DFT results

NaAsS2 in No. 9; r²SCAN+rVV10; heat of formation -0.72 eV/atom
VAgO3 in No. 69; DFT-r2SCAN; heat of formation -1.76 eV/atom